{"compound": "amorphous SiO2 with 4.1 OH/nm²", "system": "band of the bend of CH bonded to two C (mixed with the C-C stretch of CH bonded to two C; the 2nd highest in wavenumber of 6 such; one mode per cell) at the reacting site after the step O-H* + SiPh(OMe)3 → O-SiPh(OMe)2* + MeOH, 1.5 nm² per periodic cell", "method": "DFT-PBEsol", "remark": "such values missed their lab check in r2SCAN+rVV10; one small patch, and a learned potential made the glass; the product may have lower forms", "wave number (harmonic) [1/cm]": 1415}
{"compound": "L21 Cu2ZrAl", "system": "r2SCAN-relaxed structure", "method": "DFT (r2SCAN)", "average Fermi velocity [×10⁵ m/s]": 7.53}
{"compound": "Sn(OH)⁺ formation from gas-phase SnO(OH) (e⁻ + SnO(OH) → Sn(OH)⁺ + O + 2e⁻)", "method": "r2SCAN-D4//ωB97X-D3(BJ)", "remark": "not checked against measurements", "0 K thermochemical threshold energy [eV]": 10.51}
{"compound": "amorphous phase of In-Ga-Zn-O with 1:3:2 cation stoichiometry", "system": "interstitial H (charge 0; as H on metal; nearest metals Zn at 1.6 Å, In at 2.2 Å, Ga at 2.5 Å, Ga at 3.1 Å and Ga at 3.2 Å)", "method": "DFT (r2SCAN)", "remark": "not checked against measurements; a learned potential made the glass; the structure isn't a minimum in HSE06; this form is never the stable one in HSE06", "In, Ga and H hyperfine-induced ESR width (SD of the full spectrum about its centre) [mT]": 7.7, "residual In, Ga and H hyperfine-induced ESR width without the dominant nucleus (SD of the full spectrum about its centre) [mT]": 5.0, "spin participation ratio (as a fraction of a cell of about 170 atoms)": 0.080}
{"compound": "β-Ga2O3:Sc (C2/m) with [Sc] = 3.2×10²¹ cm⁻³ (8.33% of the Ga sites)", "system": "periodically repeated neutral dopants, site with 6 O neighbors, r2SCAN lattice constants of the pristine host, no SOC", "method": "LAK on r2SCAN geometries", "remark": "not checked against measurements", "number of free charge carriers in the host bands per impurity atom": 0.00}
{"compound": "indium phosphide", "system": "nearest-neighbor N_{P}–H_{i} pair, lowest-energy configuration for each charge state", "method": "hybrid DFT (HSE06)", "CTL (+1/0) referenced to the valence band edge, cell volume changed hydrostatically by -1.5% [eV]": 1.284, "defect level (+1/0) above Ev with -2% biaxial strain in the (001) plane, in the energetically preferred orientation [eV]": 1.206, "CTL (+1/0) from the valence band edge at -1% strain, [110] uniaxial loading, most favourable orientation [eV]": 1.233, "CTL (+1/0) from the valence band edge at +1% strain, [110] uniaxial loading, most favourable orientation [eV]": 1.261}
{"compound": "aqueous-phase peracetic acid oxidation of the Si-Ge bond in a SiH2(OH)-Ge(SiH3)3 cluster representing SiGe", "system": "3 more waters included explicitly, 1 mol dm⁻³ etchant, oxidation proceeds stepwise", "method": "ωB97M-V/C-PCM//B3LYP-D4", "remark": "this method missed its lab check", "Gibbs free energy of association of the separated reactants into the reactant complex at 25 °C [kJ mol⁻¹]": 20.9, "Gibbs free energy of the intermediate (adduct) relative to the separated reactants at 25 °C [kJ mol⁻¹]": 77.5, "ΔG‡ of TS2 measured from the separated reactants at 25 °C (Ge–O formation with Si–Ge and O–O scission) [kJ mol⁻¹]": 85.6, "product-complex free energy at 25 °C, referenced to the free reactants [kJ mol⁻¹]": -412.3}
{"compound": "MgCu2", "space_group": "Fd-3m", "method": "r2SCAN + Boltzmann transport", "remark": "this method missed its lab check", "λ_mfp at 295 K, from ρλ/ρe-ph [nm]": 17.8, "current-weighted mean electron scattering length λ_mfp at 295 K [nm]": 19.6}
{"compound": "InGaZnO4 (amorphous)", "system": "O atom (bonded to 2 In and 2 Zn; 3.53 Å from the defect) at interstitial H (charge +1; as a hydroxyl; nearest metals In at 2.6 Å, Ga at 2.7 Å, Zn at 2.7 Å, Zn at 2.8 Å and Ga at 3.0 Å)", "method": "DFT (r2SCAN)", "remark": "not checked against measurements; a learned potential made the glass; without the cell's charged background, about 0.2 eV higher per unit of positive charge; with the core hole its sign may differ", "initial-state contribution to the O 1s binding energy shift from the average over O atoms in the defect-free film [eV]": 0.20, "O 1s binding energy shift in the initial-state approximation, relative to the same atom without the defect [eV]": 0.12}
{"compound": "Si(100)-(2×1):H with one H per dimer atom", "system": "etch step (*Si)2(*SiH)SiH + NF2(g) → (*Si)2(*SiH)Si• + NHF2(g) (NF2• taking H), A_cell = 1.18 nm²", "method": "HSE06-D3(BJ)//r2SCAN+rVV10", "remark": "not checked against measurements", "reactant adsorption energy (negative if bound) [eV]": -0.10, "overall reaction energy (isolated reactants to isolated products) [eV]": 0.14, "reaction energy from separated reactants to adsorbed products [eV]": -0.06, "desorption energy of the gas-phase product [eV]": 0.20}
{"compound": "bare C54-phase TiSi2(001)", "system": "reaction butanal → C4H7O* + H* (by C-H scission), in-plane cell area 1.57 nm²", "method": "r2SCAN+rVV10", "remark": "this method missed its lab check on barriers; other bonds change too; the adsorbed molecule has a nearly broken bond; the slab has a lower form", "activation barrier from the adsorbed state [eV]": 0.81}
{"compound": "L11 PtCu", "method": "RPBE", "remark": "not checked against measurements", "total Fermi surface area, summed over both spins [Å⁻²]": 35.9, "average Fermi velocity [×10⁵ m/s]": 7.87, "Fermi-level DOS per atom [states/(eV atom)]": 0.419}